Calculated properties

We ran MACE-MPA-0+D3(BJ) (machine-learned potential) on ordered BiSbSe1.5Te1.5 (R3m, no. 160) ((0001)-plane biaxial strain: +2%) and found that its strain-induced change in total energy is 4.340 meV/atom and its average in-plane stress (σ_xx + σ_yy)/2 (tensile > 0) is 1.129 GPa.

We ran r²SCAN on BaAu5 (P6/mmm) and found that its total DOS at the Fermi energy is 0.516 states/eV per atom.

We ran LDA on Na2CdGe (F-43m) and found that its K_0 is 39 GPa.

When CuAu-I ordered In0.5Ga0.5As (P-4m2, no. 115) (+1.5% (001) biaxial strain, out-of-plane dimension fixed) is calculated with HSE06, the calculated electronic band gap is 0.22 eV. Measurements on unstrained In0.5Ga0.5As (alloy, F-43m) find a band gap of 0.81 eV.

We ran MS2 on ordered Ga0.75Al0.25As (Pc, no. 7) (remark: doubtful: it includes the strain energy of another functional's geometry) and found that its ΔE relative to the Pmm2 configuration is 0.002 meV/atom.

When CaMnN2 (P63/mmc, no. 194) ((11-20)-plane biaxial strain: +1%) is calculated with GGA-PBE, the largest single-site spin moment (m_max) is 2.859 Bohr magnetons, the strain-induced change in total energy is 2.303 meV/atom and the average in-plane stress (σ_xx + σ_yy)/2 (tensile > 0) is 3.605 GPa.

We ran GGA-PBEsol on Na3CuO3 (P42/mnm) (+1.5% biaxial strain in the (110) plane) (remark: doubtful) and found that its electron band mass is 2.71 m0.

We ran PBE0@PBE on an atomically thin sheet of platinum ditelluride (PtTe2) (+0.75% uniaxial strain along the shortest lattice vector) and found that its calculated smallest direct gap is 1.897 eV.

When ordered NiGe0.25Si0.75 (P21, no. 4) ((001)-plane biaxial strain: -1.5%) is calculated with GGA-PBE, the DOS near E_F (about ±0.4 eV) is 0.300 states/eV per atom, the strain-induced change in total energy is 2.773 meV/atom and the average in-plane stress (σ_xx + σ_yy)/2 (tensile > 0) is -2.263 GPa.

We ran GGA-PBE on B3As2Sb (Imm2, no. 44) and found that its density is 5.478 g/cm3, its ⟨d_NN⟩ is 2.112 angstrom, its cell parameter a is 3.513 angstrom, its b-axis lattice constant is 10.54 angstrom, its c is 4.977 angstrom and its mean distance between the arsenic site and the 4 closest atoms is 2.103 angstrom.

When yttrium tantalate (YTaO4) (P21, no. 4) (+2.4% (001) biaxial strain, out-of-plane dimension fixed) is calculated with GGA-PBEsol, the ⟨d_NN⟩ is 2.047 angstrom, the shortest Y–X distance (X in the first shell) is 2.195 angstrom and the maximum first-shell Y–neighbour separation r_max is 2.471 angstrom.

We ran GGA-PBEsol on Zr3NbMo2N6 (Cm, no. 8) (+1% (010) biaxial strain, out-of-plane dimension fixed) and found that its DOS near E_F (about ±0.4 eV) is 0.332 states/eV per atom, its strain-induced change in total energy is 4.578 meV/atom and its average in-plane stress (σ_xx + σ_yy)/2 (tensile > 0) is 6.680 GPa.